Crystal & Symmetry & System & Method & Remark & Result \\
\hline
Rh & Fm$\bar{3}$m & freestanding 0.66-nm-thick (111)-oriented thin film, 3 layers of atoms, upper face decorated with ordered nitrogen adatoms at an areal density of 8 nm⁻² & RPBE on rescaled r²SCAN geometries & this method missed its lab check on elements' work functions & work function Φ averaged over both faces 5.39 eV \\
(CH$_3$)$_3$CN-covered Mo(321) & - & slab cell with a surface area of 1.11 nm² & rev-vdW-DF2 & a forced packing, past saturation & work function at a coverage of 5.4 per nm² 3.05 eV; mean atoms-in-molecules (Bader) net charge per adsorbate at 5.4 per square nanometre -0.93 e \\
an adlayer of atomic I on Ni/Si-terminated NiSi(111) & - & 1.16 nm² cell & rev-vdW-DF2 & - & work function at a coverage of 3.5 per nm² 4.93 eV; mean atoms-in-molecules (Bader) net charge per adsorbate at 3.5 per square nanometre -0.37 e; work function at a coverage of 4.3 per nm² 4.87 eV; mean atoms-in-molecules (Bader) net charge per adsorbate at 4.3 per square nanometre -0.36 e; work function at a coverage of 5.2 per nm² 4.92 eV; mean atoms-in-molecules (Bader) net charge per adsorbate at 5.2 per square nanometre -0.36 e \\
SiH-covered Ir(211) & - & slab cell with a surface area of 1.09 nm² & rev-vdW-DF2 & at best metastable in rev-vdW-DF2 & work function at a coverage of 14.6 per nm² 4.16 eV; mean atoms-in-molecules (Bader) net charge per adsorbate at 14.6 per square nanometre 0.79 e \\